[DD-r2SCANH with spin-orbit coupling] Rb2TiBr4F2 (space group I4/mmm): theoretical band gap = 4.2 eV
[r2SCAN] Co2Si3 (space group P-3m1): volume = 12 Å³ per atom
[r2SCAN] CuZn2Mn3O8 (space group P-1) (remark: the magnetic order is undecided): largest atomic moment = 3.26 μB, magnetisation = 0.16 T, lead of parallel spins over the best other order = -21 meV per magnetic atom
[r2SCAN] RbAuTe (space group Pmma): density = 5.76 g/cm³, energy above competing phases = 12 meV/atom, cohesive energy = 2.92 eV/atom